Calculated properties

When InGa2P2Sb (I-4m2, No. 119) is calculated with PET-OMat-S (machine-learned potential), the G_VRH is 33.33 GPa, the Young's modulus (Voigt–Reuss–Hill average) is 83.51 GPa, the elastic constant C11 is 107.7 GPa, the elastic constant C12 is 20.06 GPa, the elastic constant C13 is 41.03 GPa and the elastic constant C33 is 87.31 GPa.
We ran PET-MAD-S 1.6 (machine-learned potential) on orthorhombic ZnGeN2 (Pna21) (-0.5% biaxial strain in the (001) plane) and found that its strain energy is 0.726 meV atom⁻¹ and its average in-plane stress (σ_xx + σ_yy)/2 (tensile > 0) is -2.070 GPa.
We ran DFT-r2SCAN on KLaNb2O6 (P4/mmm) and found that its formation enthalpy is -3.0 eV/atom.
We ran PBE+D3(BJ) on GaAl2B3N6 (Cm) (remark: doubtful) and found that its average electron effective mass is 0.61 m_e.
When AgInPCl (P3m1) is calculated with DFT-PBE, the elastic constant C13 is 25.48 GPa, the elastic constant C33 is 70.08 GPa and the elastic constant C44 is 12.40 GPa.
We ran PET-OMat-S (machine-learned potential) on ordered Sc0.5Al0.5N (R-3m, No. 166) and found that its lowest optical-branch frequency at the BZ center (negative for an imaginary mode) is 205.7 cm⁻¹.
We ran PET-MAD-S 1.6 (machine-learned potential) on alpha-silicon nitride (uniaxially strained by -0.5% along [0001]) and found that its strain energy is 0.330 meV atom⁻¹ and its uniaxial stress σ (positive in tension) is -2.008 GPa.
We ran WC on WVN2 (P3m1, No. 156) and found that its atomic volume is 11 Å³ per atom.